compound, theory, Hirshfeld charge at the Nb center of the product [e], Hirshfeld charge at the Si center of the product [e]
vapor-phase SiF2 insertion into a bond of NbF5 producing Nb(SiF3)F4, ωB97X-D3(BJ), 0.99, 0.43